First-principles data

crystal & symmetry & system & method & remark & result \\
\hline
bare, unpassivated (110) GaAs & - & surface Ga atom (bonded to 3 As, and to O of the adsorbate; 0.4 Å below the adsorbate-free surface's top heavy atom) beside intact adsorbed acetylacetone (enol), surface coverage 0.74 nm⁻² & PBEsol ΔSCF on r2SCAN+rVV10 geometries & its lab check passed, but had no case like this & Ga 2p3/2 binding energy shift relative to the substrate peak 0.18 eV \\
the gas-phase dissociation Al(NMe2)3⁺ → Al(NMe2)2 + NMe2⁺ & - & - & ωB97M-V//ωB97X-D3(BJ) & not checked against measurements; a ground state's spin is unsure; the ion is taken intact, though it has a lower isomer & dissociation energy (T = 0 K) 5.36 eV \\
silicon-rich a-SiN:H ([H] = 13 at.%, cell composition Si$_{52}$N$_{56}$H$_{16}$) & - & reaction Si-N + HF → Si-F + H-N of one molecule with one Si-N bond, cleavage of one typical 1.75 Å bond between the attacked Si (bonded to 1 H, 3 N) and N (bonded to 3 Si, at 108° and 125° to the cleaved bond) & rev-vdW-DF2 on r2SCAN+rVV10 geometries & barely checked against measurements; the glass is a bond-switching model; probably about 0.2 eV too low, to judge by coupled cluster on molecules; the attacked bond doesn't fully break & reaction barrier measured from the free molecule and the empty glass 0.63 eV; ΔE‡ relative to the molecule's lowest minimum beside the bond 1.12 eV \\
cubic AlPd & P2$_{1}$3 & off-center substitutional Cl at the Pd site & DFT (PBEsol) & not checked against measurements & E$_{f}$ − E$_{f}$,min for Cl sites, Pd-rich limit bounded by zero native defect formation energy 1.82 eV; E$_{f}$ − E$_{f}$,min for Cl sites, Al-rich limit bounded by zero native defect formation energy 0.00 eV; E$_{f}$ − E$_{f}$,min for Cl sites at mid-range chemical potentials 0.22 eV \\
outward hydrogen transport at the (111)-oriented copper surface & - & θ_H = 2.0 atoms/nm², lowest minimum 2.15–4.3 Å deep → lowest subsurface minimum ≤ 2.15 Å deep, tunneling excluded & RPBE + harmonic transition-state theory on rescaled rev-vdW-DF2 geometries and vibrations & - & log₁₀[k(200 °C)/s⁻¹] 8.8; log₁₀[k(300 °C)/s⁻¹] 9.5; log₁₀[k(400 °C)/s⁻¹] 10.0 \\
a-Al$_{2}$O$_{3}$ (7.2 OH/nm²) & - & reaction [C2F3O2]* + MoO2Cl2 → Cl* + [C2F3O2]MoO2Cl* at a full inhibitor layer of CF3COOH (bound by CF3COOH + OH* → C2O2F3* + H2O; 3.6 per nm²), 1.11 nm² supercell, gas pressure 10 Pa & transition-state theory on r2SCAN+rVV10 & not checked against measurements; one patch of a glass that a learned potential made; the slab has a lower form; with estimated vibrations & log₁₀ of the Arrhenius prefactor for the surface reaction starting from the adsorbed state, in s⁻¹, at 400 °C 13.2; log10 of the rate constant from the adsorbed state in s⁻¹ at 400 °C 1.9 \\
4H-carborundum & P6$_{3}$mc & defect pair of a H interstitial and the Si vacancy, 4H polytype, charge -2, spin 1/2, on the quasi-cubic site of Si, about C1 symmetry, nucleus: C with 3 Si at 1.83 to 1.84 Å, with the most spin & r2SCAN on HSE06 geometries & - & Voronoi spin population of the atom 0.656 electrons \\
amorphous indium zinc oxide with an atomic In:Zn ratio of 1:3 & - & O atom (bonded to 2 In and 2 Zn at 1.94 to 2.18 Å), quenched structure 2, no defects & r2SCAN with semicore states & such values missed their lab check; a learned potential made the glass & ¹⁷O NMR quadrupolar coupling parameter C_Q 2.31 MHz \\
a-TiO$_{2}$ (4.1 OH/nm²) & - & MoCl5 adsorbed on a full inhibitor layer of trimethoxy(propyl)silane (bound by Si(nPr)(OMe)3 + H* → SiC5H13O2* + CH4O; 2.0 per nm²), 1.46 nm² supercell, gas pressure 10 Pa & transition-state theory on optB88-vdW//r2SCAN+rVV10 & not checked against measurements; one patch of a glass that a learned potential made; with estimated vibrations & log10 of the equilibrium site occupancy (fraction of sites) by the intact molecule at 400 °C, neglecting reactions -6.3 \\
the reaction CCCCC* → CCCC* + C* on Al-terminated Al3Ti(110) & - & - & optB88-vdW//rev-vdW-DF2 & the same calculation in rev-vdW-DF2 missed its lab check & activation energy from the adsorbed reactant 1.02 eV \\
cubic indium sesquioxide & - & O interstitial, charge +1, spin 1/2, about C1 symmetry, nucleus: In with 5 O at 2.07 to 2.20 Å, 2.92 Å from the atom with the most spin & PBEsol on HSE06 geometries & the isotropic part lacks core polarization & A$_{iso}$(¹¹⁵In) 0.40 MHz; ¹¹⁵In anisotropic HF coupling A$_{aniso}$ (A∥ = A$_{iso}$ + 2A_aniso) 2.25 MHz \\
SiMe3(NEt2) adsorbed on β-Si3N4(0001) with 6.0 F and 6.0 NH per nm² & - & 0.67 intact molecules per nm² & r2SCAN+rVV10 & - & shortest intermolecular-type (nonbonded) H···H distance, adsorbed species to surface 2.24 Å \\
gas-phase reaction Sc(OEt)3 + NH3 → Sc(NH2)(OEt)2 + EtOH & - & - & ωB97M(2)//PBE0-D3(BJ) & not checked against measurements; the saddle lies below the separated products; the reactants first form a complex; the barrier from the reactants' complex may be much higher & enthalpy of activation at 298 K (one step, relative to separated reactants) -26.5 kJ mol⁻¹ \\
diamond (carbon) & - & N interstitial, charge +1, atom: N with 3 C at 1.26 to 1.40 Å, part of the defect & HSE06 ΔSCF on r2SCAN geometries & such values missed their lab check & N 1s BE shift referenced to the nitrogen-on-carbon defect with charge +1 -3.47 eV \\
H at an interstitial site in amorphous In-Ga-Zn oxide (In:Ga:Zn = 4:1:1 at. ratio) & - & total charge -1, H lying 2.42 Å from the closest O and forming bonds of 1.81, 2.02 and 2.40 Å to In & r2SCAN meta-GGA & a learned potential made the glass; this method's wavenumbers just missed their lab check & harmonic ν$_{max}$ of H 1622 1/cm; q$_{Bader}$(H) -0.45 e \\
product adduct of the vapor-phase abstraction step TiBr$_{4}$ + SiCl$_{3}$ → TiBr$_{3}$ + SiBrCl$_{3}$ & - & doublet state & ωB97X-D3(BJ) & - & entropy relative to the separated reactants at 298 K and 1 bar -150.4 J/(mol K); q$_{Hirshfeld}$ (first reactant fragment) -0.22 e; sum of atomic spin populations over the first reactant 0.99 \\
alpha-quartz silicon dioxide & P3$_{2}$21 & defect pair of a F interstitial and a F interstitial, charge -1, spin 1/2, about C1 symmetry, nucleus: F with 1 Si at 1.70 Å, part of the defect, 2.46 Å from the atom with the most spin & PBEsol on HSE06 geometries & this charge is never the stable one; HSE06, which gave the structure, may spread the hole too far; in a test radical the isotropic part was over 25% off the all-electron value & isotropic ¹⁹F hyperfine coupling constant -13.8 MHz; anisotropic hf coupling A$_{aniso}$ of ¹⁹F (A∥ = A$_{iso}$ + 2A_aniso) 24.4 MHz \\
Al$_{2}$O$_{3}$ film on the In-terminated InP(001) substrate & - & In atom (bonded to 1 H at 1.74 Å, 1 O at 2.14 Å and 2 P at 2.56 to 2.63 Å; 0.5 Å into the InP from the interface) in a stack & r2SCAN ΔSCF on HSE06 geometries & atoms' shifts narrowly missed their lab check; one small model of the interface & In 3d CLS vs. mean BE inside InP -0.29 eV \\
interstitial C at the Σ5 (310)[001] symmetric tilt grain boundary in fluorite CoSi2 & - & 1.12 solute atoms per nm² & RPBE & not checked against measurements; a lower structure may exist & segregation energy from the same sort of site in bulk CoSi$_{2}$ (negative if bound) at the most stable site -1.46 eV \\
clean W(110) & - & reaction [C2H3O2]* + Hf(OiPr)4 → OiPr* + [C2H3O2]Hf(OiPr)3* (Hf(OiPr)4 = tetraisopropoxohafnium) at a full inhibitor layer of acetic acid (bound by AcOH → C2H3O2* + ½ H2; 7.4 per nm²), 1.48 nm² supercell, gas pressure 10 Pa & transition-state theory on rev-vdW-DF2//r2SCAN+rVV10 & not checked against measurements; from a constrained structure, not a true saddle; with estimated vibrations & log10 of the rate constant from the adsorbed state in s⁻¹ at 250 °C -60.3 \\
hexagonal Au$_{5}$Sr & P6/mmm & - & r2SCAN + spin-orbit coupling + Boltzmann transport & the same calculation in r2SCAN missed its lab check & a-axis electron mean free path at 295 K, ρλ/ρ$_{ph}$ 6.56 nm; c-axis electron mean free path at 295 K, ρλ/ρ$_{ph}$ 8.75 nm; a-axis electron mean free path at 295 K (current-weighted average) 7.54 nm; current-weighted electron MFP along c at 295 K 9.32 nm \\
monoclinic Bi$_{4}$I & C2/m & r²SCAN geometry, b < c < a setting & DFT (PBEsol) & without dispersion, so weakly bound layers or chains may lie too far apart & v$_{F}$ (Fermi-surface average) 4.79 ×10⁵ m/s \\
clean monoclinic HfO$_{2}$(-111) & - & ordered monolayer of the thiol C6H6S (R-SH → RS* + H*, R = phenyl, H* on a surface anion), coverage 4.58 molecules nm⁻², 2 per surface cell & rev-vdW-DF2 & not checked against measurements; protons moved, so the layer isn't quite the equation's product & monolayer formation energy per molecule from the uncoated substrate and the vapor (negative values favorable) -1.33 eV; area-normalised energy of reaction between the uncoated substrate and the vapour (negative when exothermic) -6.1 eV/nm² \\
gas-phase reaction BiH2(OMe) → BiH2 + OMe & - & - & a collision-limit estimate on PBE0-D3(BJ) & not checked against measurements & log10 of the upper limit to the high-pressure-limit rate constant (s⁻¹) at 200 °C -5.6; log10 of the upper limit to the high-pressure-limit rate constant (s⁻¹) at 300 °C -1.5; log10 of the upper limit to the high-pressure-limit rate constant (s⁻¹) at 400 °C 1.3 \\